1. reaction Hf(CH3O)(MeCp)2(CH3)(g) + SiH3Cl(g) → HfSi(s) + 2 cyclo[C(CH2)CHCHCHCH](g) + HCHO(g) + 2 H2(g) + CH4(g) + HCl(g): rev-vdW-DF2 (remark: this method missed its lab check, putting depositions too far uphill) reaction energy without zero-point or thermal corrections 5.66 eV, free energy change of the reaction at 200 °C, 1 bar of each gas 1.95 eV, free energy change of the reaction at 300 °C, 1 bar of each gas 1.29 eV, free energy change of the reaction at 400 °C, 1 bar of each gas 0.62 eV
2. the reaction ZrF4(g) + 4 SiHCl3(g) + 4 H2(g) → ZrSi2(s) + 2 SiF2(g) + 12 HCl(g): r2SCAN+rVV10//rev-vdW-DF2 (remark: this method missed its lab check, putting depositions too far uphill) reaction energy without zero-point or thermal corrections 12.62 eV, free energy change of the reaction at 200 °C, 1 bar of each gas 9.05 eV, free energy change of the reaction at 300 °C, 1 bar of each gas 8.33 eV, free energy change of the reaction at 400 °C, 1 bar of each gas 7.62 eV
3. net deposition reaction TiCl4 (g) + 2 Si3H8 (g) -> TiSi2 (s) + 2 SiCl2 (g) + 4 H2 (g) + 2 SiH4 (g): r2SCAN+rVV10//rev-vdW-DF2 (remark: this method missed its lab check, putting depositions too far uphill) reaction energy without zero-point or thermal corrections 2.81 eV, free energy change of the reaction at 200 °C, 1 bar of each gas -0.06 eV, free energy change of the reaction at 300 °C, 1 bar of each gas -0.60 eV, free energy change of the reaction at 400 °C, 1 bar of each gas -1.13 eV
4. reaction 1/2 [ScCl3]2(g) + SiCl4(g) + 7/2 H2(g) → ScSi(s) + 7 HCl(g): optB88-vdW//rev-vdW-DF2 (remark: this method missed its lab check, putting depositions too far uphill) reaction energy without zero-point or thermal corrections 6.98 eV, free energy change of the reaction at 200 °C, 1 bar of each gas 5.58 eV, free energy change of the reaction at 300 °C, 1 bar of each gas 5.29 eV, free energy change of the reaction at 400 °C, 1 bar of each gas 5.01 eV
5. the reaction 1/2 W(s) + SiH4(g) → 1/2 WSi2(s) + 2 H2(g): r2SCAN+rVV10//rev-vdW-DF2 (remark: not checked against measurements) reaction energy without zero-point or thermal corrections -0.68 eV, free energy change of the reaction at 200 °C, 1 bar of each gas -1.17 eV, free energy change of the reaction at 300 °C, 1 bar of each gas -1.26 eV, free energy change of the reaction at 400 °C, 1 bar of each gas -1.36 eV
6. reaction 3 TaSi2(s) + TaH3Cp2(g) → 6 SiC(s) + 4 TaC(s) + 13/2 H2(g): RPBE//rev-vdW-DF2 (remark: this method missed its lab check, putting depositions too far uphill) reaction energy without zero-point or thermal corrections -2.14 eV, free energy change of the reaction at 200 °C, 1 bar of each gas -6.11 eV, free energy change of the reaction at 300 °C, 1 bar of each gas -6.68 eV, free energy change of the reaction at 400 °C, 1 bar of each gas -7.26 eV
7. reaction Ni(tmeda)Cl2(g) + 8/3 SiH3N(CH3)2(g) → NiSi2(s) + tmeda(g) + 2/3 SiHCl3(g) + 8/3 HN(CH3)2(g) + 7/3 H2(g), tmeda: tetramethylethylenediamine: r2SCAN+rVV10//rev-vdW-DF2 (remark: this method missed its lab check, putting depositions too far uphill) reaction energy without zero-point or thermal corrections -1.02 eV, free energy change of the reaction at 200 °C, 1 bar of each gas -2.84 eV, free energy change of the reaction at 300 °C, 1 bar of each gas -3.21 eV, free energy change of the reaction at 400 °C, 1 bar of each gas -3.58 eV
8. net deposition reaction MoCl4 (g) + 4 SiH3N(CH3)2 (g) -> MoSi2 (s) + 4 CH3NCH2 (g) + 2 SiCl2 (g) + 8 H2 (g): RPBE//rev-vdW-DF2 (remark: this method missed its lab check, putting depositions too far uphill) reaction energy without zero-point or thermal corrections 3.88 eV, free energy change of the reaction at 200 °C, 1 bar of each gas -2.43 eV, free energy change of the reaction at 300 °C, 1 bar of each gas -3.53 eV, free energy change of the reaction at 400 °C, 1 bar of each gas -4.65 eV
9. reaction 5 MoH2Cp2(g) + 3 SiCl4(g) + 11 H2(g) → Mo5Si3(s) + 5 CpH(g) + 15/2 C2H4(g) + 5 C2H2(g) + 12 HCl(g): rev-vdW-DF2 (remark: this method missed its lab check, putting depositions too far uphill) reaction energy without zero-point or thermal corrections 17.04 eV, free energy change of the reaction at 200 °C, 1 bar of each gas 7.94 eV, free energy change of the reaction at 300 °C, 1 bar of each gas 5.90 eV, free energy change of the reaction at 400 °C, 1 bar of each gas 3.90 eV
10. reaction 7/4 TiI4(g) + 4 Si2Cl6(g) → TiSi(s) + 3/4 TiCl4(g) + 7 SiCl3I(g): rev-vdW-DF2 (remark: this method missed its lab check, putting depositions too far uphill) reaction energy without zero-point or thermal corrections 0.49 eV, free energy change of the reaction at 200 °C, 1 bar of each gas -0.94 eV, free energy change of the reaction at 300 °C, 1 bar of each gas -1.20 eV, free energy change of the reaction at 400 °C, 1 bar of each gas -1.45 eV
11. reaction Pt(CH3)2(cod)(g) + 10 HCOOH(g) → Pt(s) + 20 CO(g) + 19 H2(g), cod: 1,5-cyclooctadiene: optB88-vdW//rev-vdW-DF2 (remark: this method missed its lab check, putting depositions too far uphill) reaction energy without zero-point or thermal corrections 23.71 eV, free energy change of the reaction at 200 °C, 1 bar of each gas 0.47 eV, free energy change of the reaction at 300 °C, 1 bar of each gas -3.37 eV, free energy change of the reaction at 400 °C, 1 bar of each gas -7.25 eV
12. reaction Ni(iPr-dad)2(g) + Al(C2H5)3(g) → NiAl(s) + 2 iPr-dad(g) + 3/2 C2H4(g) + 3/2 C2H6(g), iPr-dad: 1,4-diisopropyl-1,4-diazabutadiene: optB88-vdW//rev-vdW-DF2 (remark: this method missed its lab check, putting depositions too far uphill) reaction energy without zero-point or thermal corrections -0.01 eV, free energy change of the reaction at 200 °C, 1 bar of each gas -2.37 eV, free energy change of the reaction at 300 °C, 1 bar of each gas -2.83 eV, free energy change of the reaction at 400 °C, 1 bar of each gas -3.28 eV
13. reaction Ru(dmbd)(CO)3(g) + 6 AlH3(N(CH3)3)(g) → RuAl6(s) + 6 N(CH3)3(g) + 2 CH3CHCH2(g) + 3 CO(g) + 8 H2(g), dmbd: 2,3-dimethylbutadiene: RPBE//rev-vdW-DF2 (remark: this method missed its lab check, putting depositions too far uphill) reaction energy without zero-point or thermal corrections -1.42 eV, free energy change of the reaction at 200 °C, 1 bar of each gas -9.29 eV, free energy change of the reaction at 300 °C, 1 bar of each gas -10.83 eV, free energy change of the reaction at 400 °C, 1 bar of each gas -12.38 eV
14. reaction Ru(acac)2(CO)2(g) + AlCl3(g) + 7/2 H2(g) → RuAl(s) + CH3CCC(CH3)O(g) + CH3CHO(g) + CH3CCH(g) + 2 CO(g) + 3 HCl(g) + 2 H2O(g), acac: acetylacetonate: rev-vdW-DF2 (remark: this method missed its lab check, putting depositions too far uphill) reaction energy without zero-point or thermal corrections 7.68 eV, free energy change of the reaction at 200 °C, 1 bar of each gas 3.69 eV, free energy change of the reaction at 300 °C, 1 bar of each gas 2.88 eV, free energy change of the reaction at 400 °C, 1 bar of each gas 2.07 eV
15. reaction Rh(CH2CHCH2)3(g) + 9/4 chd(g) → Rh(s) + 15/4 C6H6(g) + 21/4 H2(g), chd: 1,3-cyclohexadiene: r2SCAN+rVV10//rev-vdW-DF2 (remark: this method missed its lab check, putting depositions too far uphill) reaction energy without zero-point or thermal corrections -0.88 eV, free energy change of the reaction at 200 °C, 1 bar of each gas -5.06 eV, free energy change of the reaction at 300 °C, 1 bar of each gas -5.72 eV, free energy change of the reaction at 400 °C, 1 bar of each gas -6.39 eV
16. reaction Co(iPr-amd)2(g) + CH3OH(g) → Co(s) + 2 HiPr-amd(g) + HCHO(g), HiPr-amd: N,N'-diisopropylacetamidine, iPr-amd: N,N'-diisopropylacetamidinate: rev-vdW-DF2 (remark: this method missed its lab check, putting depositions too far uphill) reaction energy without zero-point or thermal corrections -0.71 eV, free energy change of the reaction at 200 °C, 1 bar of each gas -1.71 eV, free energy change of the reaction at 300 °C, 1 bar of each gas -1.90 eV, free energy change of the reaction at 400 °C, 1 bar of each gas -2.09 eV